orthorhombic IrRuY in Imma, -3% biaxial strain parallel to (001)
functional: DFT-r2SCAN
lowest optical phonon at the zone centre (negative if imaginary): 72.62 cm⁻¹

MgGeP2 in I-42d, +1.5% shear strain between [100] and [001]
functional: DFT-r2SCAN
lowest optical phonon at the zone centre (negative if imaginary): 114.8 cm⁻¹

tetragonal Ge3Si2C in I-4m2
functional: BEEF-vdW
lowest optical phonon at the zone centre (negative if imaginary): 89.23 cm⁻¹

orthorhombic AlRuTi2 in Immm
functional: DFT-PBEsol
lowest optical phonon at the zone centre (negative if imaginary): 184.7 cm⁻¹
electron-phonon coupling constant λ: 0.614
electrons' mean free path at 300 K: 2.870 nm

VTi2SiC4 in P3m1, -1% uniaxial strain along [11-20]
functional: DFT-r2SCAN
lowest optical phonon at the zone centre (negative if imaginary): 91.15 cm⁻¹

Gd2Si2O7 in C2/m, at 5 GPa
functional: DFT-HSE06
lowest optical phonon at the zone centre (negative if imaginary): 73.99 cm⁻¹

monoclinic Fe9Ge in C2/m, at 20 gigapascals
functional: PET-OMat-S (machine-learned potential)
lowest optical phonon at the zone centre (negative if imaginary): 160.6 cm⁻¹

Cs2SrF4 in I4/mmm, at 2 GPa
functional: DFT-r2SCAN
lowest optical phonon at the zone centre (negative if imaginary): 41.40 cm⁻¹